Calculations on a substitutional Re impurity at the Y site (Re(Y)) in yttrium aluminum garnet (YAG) (growth conditions chosen to minimise the dopant's formation energy, chemical potentials of 0 eV (Re) and -6.38 eV (Y) referenced to the elements) with r²SCAN with HSE06 band edges (remark: an unsure finite-size correction; not checked against measurements) yield a formation energy with Fermi level at valence band top (charge +4) of -4.49 eV, a formation energy with Fermi level at valence band top (charge +3) of -4.43 eV and a formation energy with Fermi level at valence band top (charge -3) of 20.87 eV.